Calculated properties

Formula; System; Functional; Remark; Standard Gibbs free energy change at 25 °C [kJ/mol]
aqueous conversion of [Sn(C2H3N3)2(H2O)3]²⁺ (square pyramidal, singlet, ligand bound by 2 ring N, protonated at ring N ×2) to [Sn(C2H3N3)2(H2O)2]²⁺ (seesaw, singlet, ligand bound by 2 ring N, protonated at ring N ×2); "balanced by liquid water; ligand, in any protonation state: 1,2,4-triazole"; ωB97M-V/SMD//B3LYP-D4 with 12 explicit outer waters and a learned potential's vibrations; "not checked against measurements; unsure by about 10 kJ/mol"; 18.0
aqueous conversion of [Fe(C2H3O2)(OH)(H2O)4] (octahedral, quintet, ligand bound by 1 carboxyl O) to [Fe(C2H3O2)(OH)(H2O)2] (trigonal bipyramidal, quintet, ligand bound by 2 carboxyl O); "balanced by liquid water; ligand, in any protonation state: acetate"; r²SCAN-D4/SMD//B3LYP-D4 with no outer waters; not checked against measurements; -4.5
the aqueous conversion of [Hf(C9H6NO)(OH)3(H2O)] (distorted octahedral, singlet, ligand bound by 1 phenolic O and 1 ring N) to [Hf(C9H6NO)(OH)3(H2O)2] (octahedral, singlet, ligand bound by 1 phenolic O); "balanced by liquid water; ligand, in any protonation state: 8-hydroxyquinolinate"; r²SCAN-D4/SMD//B3LYP-D4 with no outer waters; not checked against measurements; 14.2
aqueous conversion of [TaO(C2H4NO2)(OH)4]²⁻ (distorted octahedral, singlet, ligand bound by 1 amine N) to [TaO(C2H4NO2)(OH)4]²⁻ (octahedral, singlet, ligand bound by 1 carboxyl O); ligand, in any protonation state: glycinate; r²SCAN-D4/SMD//B3LYP-D4 with no outer waters; not checked against measurements; -6.9
the aqueous conversion of [V(C2H5O7P2)(OH)(H2O)3]⁻ (octahedral, triplet, ligand bound by 2 phosphoryl O, protonated at alcohol O and phosphoryl O) to [V(C2H6O7P2)(OH)2(H2O)2]⁻ (octahedral, triplet, ligand bound by 2 phosphoryl O, protonated at alcohol O and phosphoryl O ×2); "balanced by liquid water; ligand, in any protonation state: 1-hydroxyethane-1,1-diphosphonate"; LC-ωPBE-D3(BJ)/SMD//B3LYP-D4 with no outer waters; not checked against measurements; 2.5
the aqueous conversion of [Bi(C2O4)2(H2O)4]⁻ (dodecahedral, singlet, ligand bound by 4 carboxyl O) to [Bi(C2O4)2(H2O)2]⁻ (pentagonal pyramidal, singlet, ligand bound by 4 carboxyl O); "balanced by liquid water; ligand, in any protonation state: oxalate"; ωB97M-V/SMD//B3LYP-D4 with 12 explicit outer waters and a learned potential's vibrations; "not checked against measurements; unsure by about 10 kJ/mol"; 8.0
aqueous conversion of [NbO(H2PO4)2(OH)(H2O)2] (distorted octahedral, singlet, ligand bound by 2 phosphoryl O, protonated at phosphoryl O ×4) to [NbO(H2PO4)(H3PO4)(OH)2(H2O)] (octahedral, singlet, ligand bound by 2 phosphoryl O, protonated at phosphoryl O ×5); "balanced by liquid water; ligand, in any protonation state: phosphate"; LC-ωPBE-D3(BJ)/SMD//B3LYP-D4 with no outer waters; not checked against measurements; 4.8
aqueous conversion of [Pt(C6H5N3)(OH)4(H2O)] (octahedral, singlet, ligand bound by 1 ring N, protonated at ring N) to [Pt(C6H4N3)(OH)3(H2O)2] (octahedral, singlet, ligand bound by 1 ring N); "balanced by liquid water; ligand, in any protonation state: benzotriazole"; r²SCAN-D4/SMD//B3LYP-D4 with no outer waters; not checked against measurements; 5.9
aqueous conversion of [TiO(C4H6O5)(H2O)4]²⁺ (distorted octahedral, singlet, ligand bound by 1 carboxyl O, protonated at alcohol O and carboxyl O ×2) to [Ti(C4H5O5)(OH)(H2O)4]²⁺ (octahedral, singlet, ligand bound by 1 alcohol O, protonated at carboxyl O ×2); "balanced by liquid water; ligand, in any protonation state: L-malate"; PBE0-D3(BJ)/SMD//B3LYP-D4 with no outer waters; not checked against measurements; -20.0
aqueous conversion of [Hf(C6H4NO2)(OH)5]²⁻ (pentagonal bipyramidal, singlet, ligand bound by 1 carboxyl O and 1 ring N) to [Hf(C6H4NO2)(OH)5]²⁻ (octahedral, singlet, ligand bound by 1 carboxyl O); ligand, in any protonation state: picolinate; LC-ωPBE-D3(BJ)/SMD//B3LYP-D4 with no outer waters; not checked against measurements; -5.0
aqueous conversion of [TaO(H2SiO4)(OH)3(H2O)]²⁻ (distorted octahedral, singlet, ligand bound by 1 O, protonated at O ×2) to [TaO(H3SiO4)(OH)4]²⁻ (octahedral, singlet, ligand bound by 1 O, protonated at O ×3); "balanced by liquid water; ligand, in any protonation state: silicate"; PBE0-D3(BJ)/SMD//B3LYP-D4 with no outer waters; not checked against measurements; -3.0
aqueous conversion of [Mo(C2H5O7P2)(OH)(H2O)3]⁻ (octahedral, quartet, ligand bound by 2 phosphoryl O, protonated at alcohol O and phosphoryl O) to [Mo(C2H4O7P2)(H2O)3]⁻ (octahedral, quartet, ligand bound by 1 alcohol O and 2 phosphoryl O, protonated at phosphoryl O); "balanced by liquid water; ligand, in any protonation state: 1-hydroxyethane-1,1-diphosphonate"; ωB97M-V/SMD//B3LYP-D4 with no outer waters; not checked against measurements; 6.9
aqueous conversion of [Ti(C6H4O2)2(OH)(H2O)]⁻ (distorted octahedral, singlet, ligand bound by 4 phenolic O) to [Ti(C6H4O2)(C6H5O2)(OH)2(H2O)]⁻ (octahedral, singlet, ligand bound by 3 phenolic O, protonated at phenolic O); "balanced by liquid water; ligand, in any protonation state: catecholate"; r²SCAN-D4/SMD//B3LYP-D4 with no outer waters; not checked against measurements; 14.1
aqueous conversion of [Ru(C10H12N2O8)(H2O)]⁻ (octahedral, doublet, ligand bound by 2 amine N and 3 carboxyl O) to [Ru(C10H12N2O8)(H2O)]⁻ (capped octahedral, doublet, ligand bound by 2 amine N and 4 carboxyl O); ligand, in any protonation state: ethylenediaminetetraacetate; ωB97M-V/SMD//B3LYP-D4 with 12 explicit outer waters and a learned potential's vibrations; "not checked against measurements; unsure by about 10 kJ/mol; a structure keeps a stray imaginary mode"; 28.0
the aqueous conversion of [Y(SO4)(OH)(H2O)6] (dodecahedral, singlet, ligand bound by 1 sulfuryl O) to [Y(SO4)(OH)(H2O)4] (pentagonal bipyramidal, singlet, ligand bound by 2 sulfuryl O); "balanced by liquid water; ligand, in any protonation state: sulfate"; LC-ωPBE-D3(BJ)/SMD//B3LYP-D4 with no outer waters; not checked against measurements; -8.5
aqueous conversion of [CeBr(H2O)8]³⁺ (tricapped trigonal prismatic, singlet) to [CeBr(H2O)7]³⁺ (square antiprismatic, singlet); balanced by liquid water; ωB97M-V/SMD//B3LYP-D4 with no outer waters; not checked against measurements; 3.3
the aqueous conversion of [Y(C6H4O2)2(H2O)4]⁻ (square antiprismatic, singlet, ligand bound by 4 phenolic O) to [Y(C6H4O2)2(H2O)3]⁻ (pentagonal bipyramidal, singlet, ligand bound by 4 phenolic O); "balanced by liquid water; ligand, in any protonation state: catecholate"; ωB97M-V/SMD//B3LYP-D4 with no outer waters; not checked against measurements; -9.2
aqueous conversion of [Sn(C2HO4)(H2O)3]⁺ (roughly square pyramidal, singlet, ligand bound by 2 carboxyl O, protonated at carboxyl O) to [Sn(C2HO4)(H2O)2]⁺ (seesaw, singlet, ligand bound by 2 carboxyl O, protonated at carboxyl O); "balanced by liquid water; ligand, in any protonation state: oxalate"; r²SCAN-D4/SMD//B3LYP-D4 with no outer waters; not checked against measurements; -1.9
the aqueous conversion of [WO2(C3H3O4)2(H2O)] (octahedral, singlet, ligand bound by 3 carboxyl O, protonated at carboxyl O ×2) to [WO2(C3H3O4)(C3H4O4)(OH)] (octahedral, singlet, ligand bound by 3 carboxyl O, protonated at carboxyl O ×3); "balanced by liquid water; ligand, in any protonation state: malonate"; ωB97M-V/SMD//B3LYP-D4 with 12 explicit outer waters and a learned potential's vibrations; "not checked against measurements; unsure by about 10 kJ/mol; a species often fell apart among outer waters"; 10.0
aqueous conversion of [Au(C3H2O4)(OH)(H2O)] (square planar, singlet, ligand bound by 2 carboxyl O) to [Au(C3H3O4)(OH)2(H2O)] (square planar, singlet, ligand bound by 1 carboxyl O, protonated at carboxyl O); "balanced by liquid water; ligand, in any protonation state: malonate"; LC-ωPBE-D3(BJ)/SMD//B3LYP-D4 with no outer waters; not checked against measurements; 8.4
aqueous conversion of [MoO(H3SiO4)(OH)2(H2O)2] (distorted octahedral, doublet, ligand bound by 1 O, protonated at O ×3) to [MoO(H3SiO4)(OH)2(H2O)] (trigonal bipyramidal, doublet, ligand bound by 1 O, protonated at O ×3); "balanced by liquid water; ligand, in any protonation state: silicate"; LC-ωPBE-D3(BJ)/SMD//B3LYP-D4 with no outer waters; not checked against measurements; -9.9
aqueous conversion of [Zr(C2O4)(OH)(H2O)4]⁺ (pentagonal bipyramidal, singlet, ligand bound by 2 carboxyl O) to [Zr(C2O4)(OH)(H2O)5]⁺ (dodecahedral, singlet, ligand bound by 2 carboxyl O); "balanced by liquid water; ligand, in any protonation state: oxalate"; PBE0-D3(BJ)/SMD//B3LYP-D4 with no outer waters; not checked against measurements; 20.1
aqueous conversion of [Co(C2H3O2)2(H2O)4]⁺ (octahedral, singlet, ligand bound by 2 carboxyl O) to [Co(C2H3O2)(C2H4O2)(OH)(H2O)3]⁺ (octahedral, quintet, ligand bound by 2 carboxyl O, protonated at carboxyl O); "balanced by liquid water; ligand, in any protonation state: acetate"; r²SCAN-D4/SMD//B3LYP-D4 with no outer waters; not checked against measurements; 41.9
aqueous conversion of [ReO3(C4H5O6)(H2O)] (distorted octahedral, singlet, ligand bound by 1 alcohol O and 1 carboxyl O, protonated at alcohol O and carboxyl O ×2) to [ReO2(C4H4O6)(OH)(H2O)] (octahedral, singlet, ligand bound by 1 alcohol O and 1 carboxyl O, protonated at alcohol O and carboxyl O); "balanced by liquid water; ligand, in any protonation state: L-tartrate"; ωB97M-V/SMD//B3LYP-D4 with no outer waters; not checked against measurements; 7.1